Calculated properties

Q: What does LAK on r²SCAN geometries give for a Zn atom (bonded to 5 O; to 4 O without the defect; 3.69 Å from the defect) at an O vacancy (charge 0; the missing O was bonded to 3 Ga; nearest metals Ga at 1.4 Å, Ga at 1.7 Å, Ga at 2.4 Å, Zn at 3.4 Å and Zn at 3.7 Å) in gallium zinc oxide (amorphous, 1 Ga per 2 Zn) (remark: such values missed their lab check; a learned potential made the glass; includes a lasting rearrangement of the glass)?
A: The ⁶⁷Zn quadrupole coupling C_Q (eQV_zz/h) is -15.6 MHz.

Q: What does LC-ωPBE-D3(BJ)/SMD//B3LYP-D4 give for Sn–O bond cleavage in the Sn(OH)₃–OZn(OH)(H₂O)₂ cluster (model of oxides of In, Ga, Zn or Sn such as IGZO or ITO) by aqueous HF₂⁻ (3 further explicit waters, etchant at 1 mol/L, a path on which the metal first binds the new group) (remark: this method missed its lab check; includes the metal's uptake of water; the metal may hold too few waters; forms with a further bridge, which can be much lower, were left out)?
A: The Gibbs free energy of the reactant complex relative to the separated reactants at 25 °C is -95.4 kJ/mol.